compound & space group & functional & result \\
\hline
SrP3 & C2/m & r²SCAN & mean phonon frequency (Sr) 110 cm-1; mean phonon frequency (P) 275 cm-1 \\
Mg3FeAl9Si5 & P-62m & r²SCAN & mean phonon frequency (Mg) 188 cm-1; mean phonon frequency (Fe) 281 cm-1; mean phonon frequency (Al) 242 cm-1; mean phonon frequency (Si) 253 cm-1 \\
GaTiSbO6 & P42nm, no. 102 & r²SCAN & mean phonon frequency (Ga) 222 cm-1; mean phonon frequency (Ti) 302 cm-1; mean phonon frequency (Sb) 237 cm-1; mean phonon frequency (O) 473 cm-1 \\
ZrMn6Ge6 & P6/mmm, no. 191 & r²SCAN & mean phonon frequency (Zr) 158 cm-1; mean phonon frequency (Mn) 235 cm-1; mean phonon frequency (Ge) 171 cm-1 \\
CoAs2O6 & P-31m & r²SCAN+U & mean phonon frequency (Co) 184 cm-1; mean phonon frequency (As) 323 cm-1; mean phonon frequency (O) 527 cm-1 \\
BaGa2Se2S2 & Cccm, no. 66 & r²SCAN+rVV10 & mean phonon frequency (Ba) 81 cm-1; mean phonon frequency (Ga) 181 cm-1; mean phonon frequency (Se) 146 cm-1; mean phonon frequency (S) 237 cm-1 \\
Y2AgZnAs2O2 & P-4m2, no. 115 & r²SCAN & mean phonon frequency (Y) 165 cm-1; mean phonon frequency (Ag) 97 cm-1; mean phonon frequency (Zn) 124 cm-1; mean phonon frequency (As) 139 cm-1; mean phonon frequency (O) 420 cm-1 \\
Ca3Ga2N4 & C2/c, no. 15 & r²SCAN & mean phonon frequency (Ca) 214 cm-1; mean phonon frequency (Ga) 231 cm-1; mean phonon frequency (N) 451 cm-1 \\
Sr5Al2As6 & Pbam, no. 55 & r²SCAN+rVV10 & mean phonon frequency (Sr) 116 cm-1; mean phonon frequency (Al) 257 cm-1; mean phonon frequency (As) 142 cm-1 \\
delta-germanium(IV) sulfide & I41/acd, no. 142 & r²SCAN+rVV10 & mean phonon frequency (Ge) 209 cm-1; mean phonon frequency (S) 253 cm-1 \\
AgAlGeSe4 & I-4, no. 82 & r²SCAN+rVV10 & mean phonon frequency (Ag) 78 cm-1; mean phonon frequency (Al) 305 cm-1; mean phonon frequency (Ge) 201 cm-1; mean phonon frequency (Se) 149 cm-1 \\
MgMnGa2O6 & R3, no. 146 & r²SCAN+U & mean phonon frequency (Mg) 342 cm-1; mean phonon frequency (Mn) 354 cm-1; mean phonon frequency (Ga) 229 cm-1; mean phonon frequency (O) 484 cm-1 \\